Crystal  Symmetry  Method  Result
Pt₃NiCo₂Si₆  Pm, #6  DFT-r2SCAN  mean distance from Ni to its 6 nearest neighbours 2.417 Å; mean distance from Pt to its 6 nearest neighbours 2.499 Å
PdNiNb₄S₈  P-1, #2  DFT-r2SCAN  mean distance from Ni to its 6 nearest neighbours 2.449 Å